Computed values

r²SCAN predicts that Au3GeBi (space group Imma) has a σ_abs/V for a small spherical nanoparticle in water at λ = 400–700 nm of 15 μm²/μm³ and a σ_abs/V for a small spherical nanoparticle in water at λ = 700–1350 nm of 4.1 μm²/μm³.
r²SCAN predicts that cubic Cu2ZnGa (space group Fm-3m, no. 225) has a σ_abs/V for a small spherical nanoparticle in water at λ = 400–700 nm of 11 μm²/μm³ and a σ_abs/V for a small spherical nanoparticle in water at λ = 700–1350 nm of 5.8 μm²/μm³.
r²SCAN predicts that Y5HfN6 (space group C2/m) has a σ_abs/V for a small spherical nanoparticle in water at λ = 400–700 nm of 4.8 μm²/μm³ and a σ_abs/V for a small spherical nanoparticle in water at λ = 700–1350 nm of 26 μm²/μm³.
r²SCAN predicts that orthorhombic Ba2CuAu3 (space group Fmmm, no. 69) has a σ_abs/V for a small spherical nanoparticle in water at λ = 400–700 nm of 23 μm²/μm³ and a σ_abs/V for a small spherical nanoparticle in water at λ = 700–1350 nm of 10 μm²/μm³.
r²SCAN gives rhombohedral Sr2Zn15Ga2 (space group R-3m, no. 166) a σ_abs/V for a small spherical nanoparticle in water at λ = 400–700 nm of 7.9 μm²/μm³ and a σ_abs/V for a small spherical nanoparticle in water at λ = 700–1350 nm of 2.9 μm²/μm³.
r²SCAN predicts that tetragonal Sc5CoZn4 (space group P4/mmm, no. 123) has a σ_abs/V for a small spherical nanoparticle in water at λ = 400–700 nm of 16 μm²/μm³ and a σ_abs/V for a small spherical nanoparticle in water at λ = 700–1350 nm of 8.9 μm²/μm³.
r²SCAN predicts that hexagonal Lu5Si3B (space group P63/mcm, no. 193) has a σ_abs/V for a small spherical nanoparticle in water at λ = 400–700 nm of 17 μm²/μm³ and a σ_abs/V for a small spherical nanoparticle in water at λ = 700–1350 nm of 6.7 μm²/μm³.
r²SCAN gives tetragonal Zr5Mn4Ir (space group P4/mmm, no. 123) a σ_abs/V for a small spherical nanoparticle in water at λ = 400–700 nm of 14 μm²/μm³ and a σ_abs/V for a small spherical nanoparticle in water at λ = 700–1350 nm of 3.7 μm²/μm³.